First-principles data

reaction Ru(C2H5)Cp(CO)2* → Ru(CH3CH)Cp(CO)2* + H* on Ru(0001) precovered with 3.1 C2H5 per nm², lateral cell area: 1.59 nm²
functional: harmonic transition-state theory on r2SCAN+rVV10//rev-vdW-DF2
remark: the same calculation in rev-vdW-DF2 missed its lab check on clean surfaces' barriers; the barrier may be too high, as the path starts above the reactants' lowest state; may be too fast, as any rise to the separated fragments isn't counted
log10 of the forward rate constant in s⁻¹ (200 °C): 6.6
log10 of the forward rate constant in s⁻¹ (300 °C): 7.8
log10 of the forward rate constant in s⁻¹ (400 °C): 8.6
log10 of the reaction probability per collision from the gas (300 °C, if the layer doesn't block it): 0.0